Calculations on the (110) surface of ScVMnCo (P4mm) (4.1 Å film) with MACE-MPA-0 (machine-learned potential) yield a surface energy γ of 1.60 J m⁻². With DFT (r2SCAN), we obtain for the (010) surface plane of orthorhombic ordered PdGe0.5Si0.5 (#26) (thickness t = 6.3 Å) (remark: doubtful: it includes the strain energy of another functional's geometry) a surface energy γ of 1.55 J m⁻².